compound & space group & system & theory & remark & resistivity ρ at 300 K [uOhm cm] \\
\hline
As₂CaNi₂Sc & P-3m1 & lattice parameters set to CaYNi₂As₂ values & r2SCAN & - & 26.2 \\
ordered Ta₁.₅Nb₀.₅W & P4/mmm & - & PBEsol & - & 11.6 \\
C₂SiV₂W & P6₃/mmc & - & PBEsol & - & 55.8 \\
Mg₂Pt & I4/mcm & - & r2SCAN & - & 9.9 \\
BaPPt₃ & P4mm & lattice parameters set to SrPt₃P values & PBEsol & - & 38.1 \\
Al₂Cu₄ScTi & P4/mmm & - & r2SCAN & - & 12.9 \\
AlC₂Mo₂Nb & P6₃/mmc & - & r2SCAN & - & 45.7 \\
LaPt₂ScZn & I-4m2 & lattice parameters set to SrScPt₂Zn values & PBEsol & - & 55.5 \\
AlSiTa & Fdd2 & - & r2SCAN & - & 19.4 \\
Ni₂SiZr₂ & Immm & - & r2SCAN & - & 49.0 \\
ZrTa & P4/nmm & - & r2SCAN & - & 40.9 \\
Ir₂LaTa₂ & I4/mmm & - & r2SCAN & - & 17.5 \\
NiAs-type AsTi & P6₃/mmc & [11-20], [1-100] shear strain component = +4.5% & PBEsol & - & 37.7 \\
Ti₃Y & P6₃/mmc & lattice parameters set to YZr₃ values & r2SCAN & doubtful & 160.7 \\
P₂VW & P-3m1 & - & PBEsol & - & 18.3 \\
AsNiS & Pmn2₁ & - & PBEsol & - & 24.3 \\